First-principles data

compound & symmetry & case & method & remark & common logarithm of the vacancy content per matrix atom that puts half of the B in B–vacancy complexes at 100 °C & common logarithm of the vacancy content per matrix atom that puts half of the B in B–vacancy complexes at 400 °C & common logarithm of the vacancy content per matrix atom that puts half of the B in B–vacancy complexes at 800 °C \\
\hline
TaN & P$\bar{6}$m2, No. 187 & B bound to the Ta vacancy & r2SCAN+rVV10 on rescaled r2SCAN geometries & not checked against measurements & -57.3 & -32.0 & -20.2 \\
TiAl & P4/mmm, No. 123 & B bound to the Ti vacancy & RPBE on rescaled r2SCAN geometries & not checked against measurements; run without spin, though r2SCAN would give the crystal moments; it has a very soft mode at the vacancy, so its vibrations are rough & -4.0 & -3.0 & -2.6 \\
Rh & Fm-3m & B trapped at a vacancy & r2SCAN+rVV10 on rescaled r2SCAN geometries & not checked against measurements & -11.1 & -6.7 & -4.7 \\
Ni3Al & Pm-3m & B trapped at a vacancy of Ni & DFT-r2SCAN & not checked against measurements; run without spin, though r2SCAN would give the crystal moments & -7.4 & -4.6 & -3.4 \\